With PET-OMat-S (machine-learned potential), we obtain for cubic Mn$_{3}$CrRu$_{4}$ (Im-3m, No. 229) an enthalpy of formation of 0.05 eV per atom.
Calculations on Mo3Al (Immm) with HSE06 yield an enthalpy of formation of -0.09 eV per atom.
With SCAN, we obtain for tetragonal BaGa$_{3}$Si (I4mm, No. 107) an enthalpy of formation of -0.40 eV per atom.
Calculations on hexagonal Mo$_{2}$SnN (P6$_{3}$/mmc, No. 194) with HSE06 yield an enthalpy of formation of 0.04 eV per atom.
Calculations on tetragonal HfZrBi (I4/mmm, No. 139) with WC yield an enthalpy of formation of -0.21 eV per atom.
Calculations on orthorhombic ordered Ga$_{0.5}$Al$_{0.5}$As (Pmn2$_{1}$, No. 31) with r2SCAN+D4+SOC (remark: doubtful: it includes the strain energy of another functional's geometry) yield an enthalpy of formation of -0.52 eV per atom.
Calculations on NbTi2InB (P4/mmm) with PBEsol yield an enthalpy of formation of -0.33 eV per atom.
With MACE-MPA-0 (machine-learned potential), we obtain for Cd3Zn3S2Te4 (P3m1) an enthalpy of formation of -0.50 eV per atom.
With r2SCAN, we obtain for rhombohedral ordered In$_{0.75}$Ga$_{0.25}$As$_{0.75}$P$_{0.25}$ (R3m, No. 160) an enthalpy of formation of -0.36 eV per atom.
With RPA@r2SCAN, we obtain for ZnGeN2 (R-3m) an enthalpy of formation of 0.10 eV per atom.
Calculations on rhombohedral Zr$_{2}$GaN (R-3m, No. 166) with HSE06 yield an enthalpy of formation of -1.22 eV per atom.
With PBEsol, we obtain for Na2MoOBr5 (I4mm) (remark: not the ground state) an enthalpy of formation of -1.23 eV per atom.